First-principles data

Calculations on Al2In5N7 (#5) (-1.6% equibiaxial strain in (001)) with DFT (PBEsol) yield a lattice constant a of 10.59 Å, a lattice constant b of 4.724 Å, a lattice constant c of 7.711 Å, a density of 6.318 g/cm³, a mean distance to the nearest neighbour of 1.997 Å and a shortest distance from In to its first shell of neighbours of 2.126 Å.
With DFT (PBEsol), we obtain for ordered PbZr0.5Ti0.5O3 (#99) (remark: doubtful: it includes the strain energy of another functional's geometry) an energy relative to the Pmm2 structure of -9.77 meV/atom.